First-principles data

| Crystal | Symmetry | Case | Functional | Remark | Result |
|---|---|---|---|---|---|
| rhombohedral Au1 In1 Sn1 | R3m | - | DFT-LDA | doubtful | mean carrier speed at the Fermi energy 10.38 10⁵ m/s |
| omega-phase titanium | - | uniaxial strain ε = +1% along [0001] | r2SCAN meta-GGA | - | mean carrier speed at the Fermi energy 2.223 10⁵ m/s; E(ε) − E(0) 1.387 meV atom⁻¹; uniaxial stress σ (positive in tension) 2.451 GPa |
| L12 Pt3Ag | Pm-3m | - | HSE06 hybrid DFT | - | mean carrier speed at the Fermi energy 6.677 10⁵ m/s |
| LuPo | P63/mmc | - | DFT (PBEsol) | doubtful | mean carrier speed at the Fermi energy 4.175 10⁵ m/s |
| VRh3 | Pm-3m | -1.6% biaxial strain in the (001) plane | r2SCAN meta-GGA | - | mean carrier speed at the Fermi energy 5.133 10⁵ m/s; E(ε) − E(0) 10.62 meV atom⁻¹; mean in-plane stress (negative in compression) -8.143 GPa |
| tetragonal Fe1 Mg1 Sc2 | P4/mmm | (001)-plane biaxial strain: -1% | DFT-LDA | doubtful | mean carrier speed at the Fermi energy 3.714 10⁵ m/s |
| Heusler FeCo2Ge | Fm-3m | -3% biaxial strain in the (110) plane, other dimensions held | SOGGA | - | mean carrier speed at the Fermi energy 2.078 10⁵ m/s; spin polarization near E<sub>F</sub> -69.45 %; largest local magnetic moment (spin contribution) 2.639 μ_B; E(ε) − E(0) 35.10 meV atom⁻¹; mean in-plane stress (negative in compression) -17.77 GPa |
| tetragonal As1 In2 P1 | P4/mmm | - | r2SCAN+D3(BJ) | doubtful | mean carrier speed at the Fermi energy 6.396 10⁵ m/s |
| L10 TiRh | - | uniaxial strain ∥ [001]: +3%, transverse dimensions constant | TM | - | mean carrier speed at the Fermi energy 3.468 10⁵ m/s; E(ε) − E(0) 9.944 meV atom⁻¹; uniaxial stress σ (positive in tension) 8.027 GPa |
| L12 TiPt<sub>3</sub> | Pm-3m | uniaxial strain ε = +1% along [001] | r2SCAN meta-GGA | - | mean carrier speed at the Fermi energy 2.677 10⁵ m/s; E(ε) − E(0) 0.971 meV atom⁻¹; uniaxial stress σ (positive in tension) 2.255 GPa |
| tetragonal Pd1 Si2 Ti1 | P4/mmm | (001)-plane biaxial strain: +2% | r2SCAN meta-GGA | doubtful | mean carrier speed at the Fermi energy 4.515 10⁵ m/s |
| trigonal C1 V2 | P-3m1 | (11-20)-plane biaxial strain: +1% | SCAN | - | mean carrier speed at the Fermi energy 2.333 10⁵ m/s |